DFT results

Formula  Symmetry  Case  Method  Remark  Result
unmodified β-Ga2O3(010) surface  -  reaction Ga* + 3 HCl(g) + pyridine(g) → Ga vacancy holding 3 H + GaCl3(py)(g) (py = pyridine) at a top Ga atom (originally bonded to 3 O), 1.37 nm² supercell  HSE06-D3(BJ)//r2SCAN+rVV10  not checked against measurements; the surface is metastable, as it has a lower form  total reaction energy per atom removed -5.53 eV
surface reaction RuCl2(CO)3_ads + H_ads → RuCl(CO)3_ads + HCl_ads on Al-terminated RuAl(100)  -  -  harmonic transition-state theory on RPBE//rev-vdW-DF2  only an estimate, as no saddle converged  log10 of the forward rate constant in s⁻¹ at 200 °C, per site at unit coverages -7.9; log10 of the forward rate constant in s⁻¹ at 300 °C, per site at unit coverages -4.3; log10 of the forward rate constant in s⁻¹ at 400 °C, per site at unit coverages -1.8; log10(k_rev/s⁻¹) at 300 °C, per site at unit coverages 6.4
La-substituted m-phase ZrO2 (P21/c) with a La cation fraction of 6.25% and a compensating O-vacancy fraction of 1.56%  -  Zr30La2O63 SQS supercell, one configuration, matched to the polar phase's (111) plane at 0% biaxial strain, own lowest-energy orientation  HSE06 on r2SCAN+rVV10 geometries  not checked against measurements; the monoclinic phase is strongly distorted  calculated bandgap (counting any defect levels) 4.9 eV
the gas-phase dissociation AlH2(NEtMe2) → AlH(NEtMe2) + H  -  -  B2GP-PLYP-D3(BJ)//ωB97X-D3(BJ)  not checked against measurements  bond dissociation energy D_0 2.48 eV
intermetallic ZrAl  Cmcm  no deviation from stoichiometry  RPBE + transition-state theory with r2SCAN vibrations  the same calculation in r2SCAN missed its lab check on diffusion in compounds; a lower path may exist  E_a of the formula-unit net-transport diffusivity (not tracer) at 300 °C, ∥ a 4.20 eV; log10 of the mass-transport (not tracer) diffusion coefficient of whole formula units in cm²/s at 100 °C along the a axis -57.1; log10 of the mass-transport (not tracer) diffusion coefficient of whole formula units in cm²/s at 300 °C along the a axis -37.4; log10 of the mass-transport (not tracer) diffusion coefficient of whole formula units in cm²/s at 400 °C along the a axis -31.9
loss of one H atom from adsorbed SiH2OH to the surface, forming SiHOH* and H*, on Si-terminated Mo5Si3(110)  -  -  rev-vdW-DF2  this method missed its lab check  activation barrier relative to the adsorbed reactant 0.60 eV
aqueous conversion of [CaF(OH)(H2O)6] (distorted square antiprismatic, singlet) to [CaF(OH)(H2O)5] (capped trigonal prismatic, singlet)  -  stoichiometry completed with H₂O(l)  PBE0-D3(BJ)/SMD//B3LYP-D4 with no outer waters  not checked against measurements  standard Gibbs free energy change at 25 °C -5.5 kJ mol⁻¹
SiH(NMe2)3 adsorbed on Ge(100)-(2×1), with one Cl on each dimer atom  -  molecular adsorption, coverage 0.78 nm⁻²  HSE06-D3//r2SCAN+rVV10  not checked against measurements; the gap nearly closes, so it's sensitive to the cell and method  adsorbate binding energy E_b (more negative = stronger binding) -0.52 eV
amorphous phase of InGaZnO4 (3 K/ps quench)  -  O atom (bonded to 2 Ga and 1 Zn; 3.22 Å from the defect) at interstitial H (charge -1; as a hydroxyl; nearest metals Ga at 2.4 Å, Zn at 2.6 Å, Ga at 2.6 Å, In at 2.7 Å and In at 2.9 Å)  LAK on r2SCAN geometries  such values missed their lab check; a learned potential made the glass; metals trap two of the electrons, and in HSE06 such forms are almost never as stable as charge +1; includes a lasting rearrangement of the glass  ¹⁷O C_Q 4.85 MHz
H interstitial in an amorphous In-Ga mixed oxide (In:Ga = 1:5 by moles of metal)  -  site mean  DD-PBE0  a learned potential made the glass; not checked against measurements; leaves out levels buried in the valence band, so may be too shallow; some of its traps are shallow in r2SCAN, and may ionise in a larger cell  filled Kohn-Sham defect level relative to the conduction band minimum (charge -1, as a hydroxyl beside two trapped electrons) -2.67 eV
gaseous ZnMe2(NH3)  -  name: amminedimethylzinc  binary-encounter-Bethe (BEB) theory on Hartree-Fock orbitals with an ωB97M-V threshold  not checked against measurements  maximum of the total ionization cross section σ_ion(E) for electron collisions 12.4 Å²; electron ionization (EI) cross-section peak energy 76 eV
ZnO (zinc oxide)  -  Zn vacancy, net charge -2 e  DFT-HSE06  a lower structure may have been missed; this charge state may not be the stable one  vacancy–O distance (3 nearest O atoms) 2.16 angstrom; radial distance r from the vacancy to its 4th nearest oxygen atom 2.32 angstrom
gas-phase reaction AlHCl2 → AlHCl + Cl  -  -  a collision-limit estimate on ωB97M-V//PBE0-D3(BJ) with Lindemann falloff  not checked against measurements  common logarithm of an upper bound to k in s⁻¹ at 300 °C, N2 bath gas at 100 Pa -32.1
added Sr atom in a-SiO2  -  charge state q = 0, lowest-energy site per supercell, averaged over supercells  DD-PBE0 on r2SCAN geometries  not checked against measurements; a learned potential made the glass  solution energy relative to a free strontium atom -1.80 eV
the aqueous cleavage of the Si-N bond of SiF3-NHSiH3 (a cluster model of silicon nitride) by H2F3⁻  -  3 further explicit waters, etchant at 1 mol/L, associative path  ωB97M-V/C-PCM//B3LYP-D4  this method missed its lab check; ωB97M-V's Si-N barriers are far below those from measured etch rates  Gibbs energy of activation at 25 °C taken as the largest increase from the reactants or any preceding minimum 36.9 kJ mol⁻¹; log10 k (Eyring, per bond, k in s⁻¹, 25 °C, 1 M etchant) 6.3
4H-silicon carbide  P6_3mc  Mn on the Si site (Mn_Si), Wyckoff 2a site, 4-fold coordinated by C, mean neighbour distance 1.88 Å  DFT-r2SCAN  -  Bader charge on Mn for defect charge state q = +1 1.30 e; Bader charge on Mn for defect charge state q = 0 1.29 e; Bader charge on Mn for defect charge state q = -1 1.25 e; Bader charge on Mn for defect charge state q = -2 1.16 e